Calculations on Ba3Ni4O8Sr (Imm2) with HSE06 yield a calculated E_g of 2.94 eV.

With rev-vdW-DF2, we obtain for strontium chloride (P-3m1) an energy relative to the P63/mmc phase of -51.81 meV atom⁻¹.

Calculations on Co3Fe2NiPt2 (Pmm2) with r2SCAN-L (remark: doubtful: it includes the strain energy of another functional's geometry) yield an E_f of -0.08 eV atom⁻¹.

Calculations on AgClCs2 (Cmcm) with WC (remark: doubtful: it includes the strain energy of another functional's geometry) yield an E_f of -0.95 eV atom⁻¹.

Calculations on CoH6NaRb2 (P-3m1) (+3.6% shear strain between [0001] and [1-100]) with r²SCAN yield a strong-absorption onset (α = 10 μm⁻¹) of 4.310 eV, a reflectivity R(λ = 589 nm) of 8.334 %, a real refractive index (589 nm) of 1.812, a k (589 nm) of 0.000, a real refractive index (193 nm) of 1.230 and a k (193 nm) of 0.607.

With r²SCAN, we obtain for Au2GaMg (Fm-3m) (on the lattice of MgAu2Al) an average distance from each atom to its closest neighbor of 2.784 angstrom and a ⟨d_NN⟩ (Ga site, 8-fold coordination) of 2.784 angstrom.

With r²SCAN, we obtain for TiGeO4 (I-4) a calculated direct gap E_g,dir of 4.952 eV.

Calculations on CdMnAu2 (Fm-3m) with PBEsol yield a C12 of 125.3 GPa, a C44 of 60.12 GPa, a largest local spin magnetic moment μ_spin of 3.893 μB and a Poisson's ratio ν_H in the Hill approximation of 0.423.

Calculations on OPdS2Sr (Cmcm) with MACE-MPA-0 (machine-learned potential) yield an E_f of -1.12 eV atom⁻¹.

Calculations on Ga2TeSe (P-3m1) (P-3m1 order with 17% unlike pairs) with HSE06+D3 yield an energy difference ΔE with respect to the P63mc ordered configuration of -0.142 meV atom⁻¹.

With M08-HX, we obtain for Sr2CuCrO3S (Pmmn) (spins parallel) a net magnetic moment μ of 0.38 μB per atom.

With rev-vdW-DF2, we obtain for a sheet of AlSe (-2% biaxial strain in its plane) (remark: without LO-TO splitting) a highest Γ-point phonon frequency of 462 cm⁻¹.

Calculations on C5H4N2O3Se2 (P-1) (at 6 GPa) with r2SCAN+D3(BJ) (remark: doubtful: the cell isn't fully relaxed) yield an atomic volume of 9.6 Å³/atom.

Calculations on HfNiPt2 (I4/mmm) with rev-vdW-DF2 yield an E_f of -0.90 eV atom⁻¹.

Calculations on Mn3NbZn8 (P3m1) (at 5 GPa) with r²SCAN yield an atomic volume of 13.9 Å³/atom.

With HSE06, we obtain for BiBr6Cs2In (Fm-3m) (+2% biaxial strain in the (001) plane) a theoretical density of 4.060 g cm⁻³, an average distance from each atom to its closest neighbor of 3.164 angstrom, a d_min(Bi–first shell) of 2.852 angstrom, a maximum first-shell Bi–neighbour separation r_max of 2.878 angstrom and a strain perpendicular to the (001) plane of -0.457 %.